DFT results

## CoPO3F·3H2O (#2), (1 1 -1) slab, terminated by 2 H over half a plane of O, half a plane of O and PO2FH2
r2SCAN+U+rVV10 results
tensile surface stress averaged over directions: 0.4 N/m